Calculated properties

1. the aqueous cleavage of the B-O bond of B(OH)2-OB(OH)2 (a cluster model of B2O3) by acid hydrolysis with H3O⁺, 3 further explicit waters, etchant at 1 mol/L, an alternative to the lowest path found, associative path: DLPNO-CCSD(T)/CBS//B3LYP-D4 plus ωB97M-V/SMD solvation (remark: this method missed its lab check; probably too high, as the hydronium must stay beside the bond) Gibbs free energy barrier at 25 °C (largest rise from the reactants or any preceding minimum) 77.8 kJ mol⁻¹
2. aqueous GaF2(H2O)-OGa(OH)2(H2O) + H2O2 reaction (Ga–O cleaved, etchant O–O bond preserved, Ga2O3 cluster model), 3 further explicit waters, etchant at 1 mol/L, an alternative to the lowest path found, a path on which the metal first binds the new group: r2SCAN-D4/SMD//B3LYP-D4 (remark: this method missed its lab check; the metal has fewer neighbors than in many solids, so may react far more easily than its film; the metal may hold too few waters; ωB97M-V's barriers on metals are below measured ones; forms with a further bridge, which can be much lower, were left out) Gibbs free energy barrier at 25 °C (largest rise from the reactants or any preceding minimum) 41.2 kJ mol⁻¹
3. Ge–Si bond oxidation by peracetic acid in water (GeF3–SiH3 cluster model of SiGe), 3 further explicit waters, etchant at 1 mol/L, multistep oxidation: ωB97M-V/C-PCM//B3LYP-D4 (remark: this method missed its lab check; ωB97M-V's barriers for Ge and SiGe are far above those from measured etch rates) Gibbs free energy barrier at 25 °C (largest rise from the reactants or any preceding minimum) 80.1 kJ mol⁻¹, common logarithm of the transition-state theory (TST) rate per bond per second in 1 molar etchant at 25 °C -1.2
4. the aqueous cleavage of the Si-Si bond of SiH(SiH3)2-SiH3 (a cluster model of silicon) by HF with acetic acid, 3 further explicit waters, etchant at 1 mol/L, its parts already together, associative path: PBE0-D3(BJ)/SMD//B3LYP-D4 (remark: this method missed its lab check) Gibbs free energy barrier at 25 °C (largest rise from the reactants or any preceding minimum) 130.4 kJ mol⁻¹, base-10 logarithm of the per-bond Eyring rate in s⁻¹ at 25 °C and a pre-associated etchant concentration of 1 mol L⁻¹ -10.1
5. the aqueous cleavage of the Si-O bond of Si(SiH3)3-OH (a cluster model of silicon) by HF, 3 further explicit waters, etchant at 1 mol/L, associative path: r2SCAN-D4/SMD//B3LYP-D4 (remark: this method missed its lab check) Gibbs free energy barrier at 25 °C (largest rise from the reactants or any preceding minimum) 62.2 kJ mol⁻¹, common logarithm of the transition-state theory (TST) rate per bond per second in 1 molar etchant at 25 °C 1.9
6. aqueous Si(CH2SiH3)(OH)2-NHSiH3 + H3PO4 reaction (Si–N cleavage, SiCN cluster model), 3 further explicit waters, etchant at 1 mol/L, associative path: ωB97M-V/C-PCM//B3LYP-D4 (remark: this method missed its lab check; ωB97M-V's Si-N barriers are far below those from measured etch rates) Gibbs free energy barrier at 25 °C (largest rise from the reactants or any preceding minimum) 42.9 kJ mol⁻¹, common logarithm of the transition-state theory (TST) rate per bond per second in 1 molar etchant at 25 °C 5.3
7. wet-etch step in which aqueous HF2⁻ breaks the Si-Ge bond of the SiGe cluster model SiH2(OH)-Ge(GeH3)3, 3 further explicit waters, etchant at 1 mol/L, associative path: LC-ωPBE-D3(BJ)/SMD//B3LYP-D4 (remark: this method missed its lab check; ωB97M-V's barriers for Ge and SiGe are far above those from measured etch rates) Gibbs free energy barrier at 25 °C (largest rise from the reactants or any preceding minimum) 61.2 kJ mol⁻¹, common logarithm of the transition-state theory (TST) rate per bond per second in 1 molar etchant at 25 °C 2.1
8. B(OH)F-OSi(OH)3 + H3PO4 reaction in water (B–O cleavage, borosilicate glass cluster model), 3 further explicit waters, etchant at 1 mol/L, an alternative to the lowest path found, associative path: r2SCAN-D4/SMD//B3LYP-D4 (remark: this method missed its lab check) Gibbs free energy barrier at 25 °C (largest rise from the reactants or any preceding minimum) 46.8 kJ mol⁻¹
9. aqueous cleavage of the B-N bond of B(OH)2-NHB(NH2)2 (a cluster model of boron nitride) by HF, 3 further explicit waters, etchant at 1 mol/L, an alternative to the lowest path found, associative path: ωB97M-V/C-PCM//B3LYP-D4 (remark: this method missed its lab check) Gibbs free energy barrier at 25 °C (largest rise from the reactants or any preceding minimum) 69.0 kJ mol⁻¹
10. oxidation of the Si–Ge bond in SiGe (modeled by the cluster SiH2(GeH3)-GeH3) by H2O2 combined with NH3 in aqueous solution, 3 further explicit waters, etchant at 1 mol/L, its parts already together, an alternative to the lowest path found, one-step oxidation: PBE0-D3(BJ)/SMD//B3LYP-D4 (remark: this method missed its lab check; ωB97M-V's barriers for Ge and SiGe are far above those from measured etch rates) Gibbs free energy barrier at 25 °C (largest rise from the reactants or any preceding minimum) 89.5 kJ mol⁻¹
11. the aqueous cleavage of the Si-Si bond of SiH(SiH3)2-SiH3 (a cluster model of silicon) by water (helped by ethylenediamine), 3 further explicit waters, etchant at 1 mol/L, associative path: ωB97M-V/C-PCM//B3LYP-D4 (remark: this method missed its lab check) Gibbs free energy barrier at 25 °C (largest rise from the reactants or any preceding minimum) 82.4 kJ mol⁻¹, common logarithm of the transition-state theory (TST) rate per bond per second in 1 molar etchant at 25 °C -1.6
12. the aqueous cleavage of the Si-N bond of Si(NHSiH3)2F-NHSiH3 (a cluster model of silicon nitride) by OH⁻ with N(CH3)4⁺, 3 further explicit waters, etchant at 1 mol/L, its parts already together, associative path: ωB97M-V/C-PCM//B3LYP-D4 (remark: this method missed its lab check; ωB97M-V's Si-N barriers are far below those from measured etch rates) Gibbs free energy barrier at 25 °C (largest rise from the reactants or any preceding minimum) 56.2 kJ mol⁻¹, base-10 logarithm of the per-bond Eyring rate in s⁻¹ at 25 °C and a pre-associated etchant concentration of 1 mol L⁻¹ 2.9
13. the aqueous cleavage of the Si-Ge bond of SiH(GeH3)(SiH3)-GeH3 (a cluster model of SiGe) by water, 3 further explicit waters, in pure water, associative path: LC-ωPBE-D3(BJ)/SMD//B3LYP-D4 (remark: this method missed its lab check; rough, as its top isn't a saddle; ωB97M-V's barriers for Ge and SiGe are far above those from measured etch rates) Gibbs free energy barrier at 25 °C (largest rise from the reactants or any preceding minimum) 137.0 kJ mol⁻¹, lg(k/s⁻¹) per bond from Eyring theory in pure H2O at 25 °C -11.2
14. H2O2-mediated cleavage of the Zr–N bond in aqueous solution (O–O bond preserved, oxidised zirconium nitride surface modelled as a Zr(OH)3-NHZr(OH)3 cluster), 3 further explicit waters, etchant at 1 mol/L, a path on which the metal first binds the new group: r2SCAN-D4/SMD//B3LYP-D4 (remark: this method missed its lab check; the metal has fewer neighbors than in many solids, so may react far more easily than its film; the metal may hold too few waters; ωB97M-V's barriers on metals are below measured ones; forms with a further bridge, which can be much lower, were left out) Gibbs free energy barrier at 25 °C (largest rise from the reactants or any preceding minimum) 47.4 kJ mol⁻¹, common logarithm of the transition-state theory (TST) rate per bond per second in 1 molar etchant at 25 °C 4.5
15. HF-assisted hydrolysis of the Si–F bond in Si(OSiH3)3–F (a cluster model of fluorinated SiO2) in aqueous solution, 3 further explicit waters, etchant at 1 mol/L, an alternative to the lowest path found, associative path: ωB97M-V/SMD//B3LYP-D4 (remark: this method missed its lab check) Gibbs free energy barrier at 25 °C (largest rise from the reactants or any preceding minimum) 83.9 kJ mol⁻¹
16. Ge-Si bond breaking by F⁻(aq) in SiGe modeled as a Ge(SiH3)(OH)2-SiH3 cluster, 2 further explicit waters, etchant at 1 mol/L, an alternative to the lowest path found, direct path with no adduct: ωB97M-V/SMD//B3LYP-D4 (remark: this method missed its lab check; rough, as a constrained structure stands in for a saddle; ωB97M-V's barriers for Ge and SiGe are far above those from measured etch rates) Gibbs free energy barrier at 25 °C (largest rise from the reactants or any preceding minimum) 107.5 kJ mol⁻¹